| Crystal | Case | Theory | Remark | Result |
|---|---|---|---|---|
| low-density amorphous structure of InGaZnO4 at 5.53 grams per cubic centimetre | O atom (bonded to 2 Ga and 1 Zn; 3.96 Å from the defect) at interstitial H (charge -1; as H on metal; nearest metals Zn at 1.6 Å, In at 2.0 Å, Zn at 3.2 Å, Zn at 3.3 Å and In at 3.7 Å) | LAK on r²SCAN geometries | such values missed their lab check; a learned potential made the glass; usually not the lowest form at this charge | ¹⁷O quadrupolar coupling constant C_Q 3.71 MHz |
| amorphous 10:1:1 indium-gallium-zinc oxide | O atom (bonded to 2 In and 1 Zn at 1.93 to 2.15 Å), sample 3, generated by quenching, no defect introduced | r2SCAN | such values missed their lab check; a learned potential made the glass | ¹⁷O quadrupolar coupling constant C_Q 3.42 MHz; EFG asymmetry parameter η 0.58 |
| amorphous 4:1:1 indium-gallium-zinc oxide | O atom (bonded to 3 In; 3.55 Å from the defect) at an O vacancy (charge 0; the missing O was bonded to 3 In; nearest metals In at 1.5 Å, In at 1.9 Å, In at 2.9 Å, In at 3.5 Å and In at 3.7 Å) | HSE06 on r²SCAN geometries | such values missed their lab check; a learned potential made the glass; the structure isn't a minimum in HSE06 | ¹⁷O quadrupolar coupling constant C_Q 4.65 MHz |